With HSE, we obtain for Al3 As1 In1 P3 (No. 38) (at 1 GPa) a calculated band gap of 1.56 eV. With optB86b-vdW, we obtain for Be2 Mg1 Se3 (No. 9) a calculated band gap of 2.70 eV. With GAM, we obtain for Ni1 Pd1 Si1 (No. 131) a volume of 14.1 Å³ per atom. With HSE, we obtain for Al2 B1 Ga1 P4 (No. 25) a calculated band gap of 1.67 eV. Calculations on Heusler NbRu$_{2}$Ga with HISS (remark: doubtful) yield a calculated smallest direct gap of 1.306 eV. Calculations on Ga1 K1 Se4 Zn2 (No. 82) with mBJ yield a calculated band gap of 1.87 eV. With GGA-PBEsol, we obtain for Cd1 Mg3 S1 Te3 (No. 160) a mean electron mass of 0.17 electron masses. Calculations on Y2N (P-3m1) with r2SCAN+rVV10 yield an energy of formation of -1.28 eV per atom. Calculations on F1 S1 Zn1 (No. 5) with r²SCAN yield a static permittivity of 5.2. With optB88-vdW, we obtain for ScSbSe (I4/mmm) a volume of 23.8 Å³ per atom. Calculations on Cd1 Mg2 (No. 15) with WC yield a density of states within about 0.2 eV of the Fermi level of 0.317 states/eV per atom. Calculations on Li1 N3 (No. 166) with GGA-PBEsol yield a mean electron mass of 1.64 electron masses.